Computed values

compound & space group & theory & result \\
\hline
Tc3Pt & P63/mmc & r2SCAN & ρ_calc 14.14 g/cm³; formation energy with respect to competing phases -200 meV atom⁻¹; cohesive energy 6.41 eV atom⁻¹; D(EF) 0.35 per eV per atom \\
trigonal Cs₃Al₁₁O₁₈ & #164 & r2SCAN & ρ_calc 4.13 g/cm³; formation energy with respect to competing phases 51 meV atom⁻¹; cohesive energy 5.96 eV atom⁻¹ \\
Y2Mn3Te3O18 & R-3c & r2SCAN+rVV10 & ρ_calc 5.26 g/cm³; formation energy with respect to competing phases 17 meV atom⁻¹; cohesive energy 5.00 eV atom⁻¹ \\
orthorhombic PdCrO₄ & #31 & r2SCAN & ρ_calc 6.22 g/cm³; cohesive energy 4.46 eV atom⁻¹; D(EF) 0.126 per eV per atom \\